Calculated properties

zirconium oxide ZrO2 (P21/c, #14), monoclinic baddeleyite phase, a < b < c, β = 99°, sheared on the (110) plane in the [001] direction, other stresses relaxed to zero; DFT (r2SCAN); shear modulus (at small strain) 80 GPa